First-principles data

## dissociation of adsorbed RhO2 into adsorbed RhO and O on Rh(111)
rev-vdW-DF2 results
d_TS(Rh-O), breaking bond: 2.50 Å
rigid-slab imaginary frequency at the first-order saddle point, given as a positive number: 131 1/cm
net Bader charge of the adsorbate at the transition state: -1.14 e
ZPVE correction to the forward barrier height: -0.02 eV